We ran GGA-PBEsol on the monoclinic scandium oxyfluoride (010) surface (7.7 Å thick film) and found that its CBM depth below vacuum is 1.2 eV. When the Al5P2As3 (100) surface (C2) (4.4 Å thick film) is calculated with HSE, the CBM depth below vacuum is 4.6 eV.